Simulation summary

We ran DFT (r2SCAN) on GeMo2N4 (Pc) and found that its mass density is 6.75 g cm⁻³, its energy relative to competing phases is 6 meV/atom, its E_coh per atom is 5.32 eV atom⁻¹ and its DOS at the Fermi level is 0.01 per eV per atom.
We ran r2SCAN+rVV10 on Ni2Cr2Se5 (I4/mmm) and found that its total magnetic moment per atom is 0.46 μB per atom.
We ran derived from the RPA on the spins' coupling (on r2SCAN+U's orbitals) on Cs2NiFeO4 (P222_1) and found that its ΔE_RPA = E(FM) − E(lowest antiparallel order) is 346 meV per magnetic atom.
When Cr2SnGe (P-3m1) is calculated with DFT (r2SCAN), the mass density is 5.89 g cm⁻³, the energy relative to competing phases is 59 meV/atom, the E_coh per atom is 3.48 eV atom⁻¹ and the DOS at the Fermi level is 0.14 per eV per atom.
We ran r2SCAN, by a search for non-collinear orders on Ba3SrMg2Ir2O12 (Pn-3m) and found that its net magnetic moment (non-collinear calculation) is 0.00 μB per formula unit.
We ran DD-r2SCANH with spin-orbit coupling on Y2O3 (R3) and found that its smallest vertical gap relative to the band gap Eg, both from DD-r2SCANH is 0.00 eV.
We ran r2SCAN+rVV10 on CrVTe4 (P21/m) and found that its formation energy per atom is -0.41 eV atom⁻¹.
We ran DFT (r2SCAN) on Zn3PtO5 (C2/m) and found that its formation energy per atom is -1.23 eV atom⁻¹.
When Ag2SiO3 (P2_12_12_1) (no spin) is calculated with DFT (r2SCAN), the mass density is 6.01 g cm⁻³ and the E_coh per atom is 4.73 eV atom⁻¹. In experiments on Ag2SiO3 (orthorhombic, P212121), the density is 6070 kg/m³, or 6.07 g/cm³.
When SrIrO4 (Pbcm) is calculated with DFT (r2SCAN), the mass density is 7.58 g cm⁻³, the energy relative to competing phases is 13 meV/atom and the E_coh per atom is 5.00 eV atom⁻¹.
We ran r2SCAN+rVV10 on Zn2TeSe (P-4m2) and found that its modulus of elasticity in shear is 27 GPa and its elastic modulus is 70 GPa.
When SrHgNb2O7 (Imma) is calculated with G0W0 with the Bethe-Salpeter equation (from r2SCAN), the lowest zero-momentum exciton energy EX (G0W0/BSE) is 3.58 eV and the computed exciton binding energy included in the optical gap is 0.28 eV.
We ran DFT (r2SCAN) on Ba2As (I-42d) and found that its computed E_gap is 0.00 eV.
When Pr2Cd3Sb4 (P21/m) is calculated with r2SCAN+rVV10 (remark: 4f moments left out), the total magnetic moment per atom is 0.00 μB per atom.
We ran DFT (r2SCAN) on BeSe (P63/mmc) and found that its volume is 14.8 A^3/atom.
When MgSc2WTe6 (C2/m) is calculated with r2SCAN+rVV10, the formation energy per atom is -0.81 eV atom⁻¹.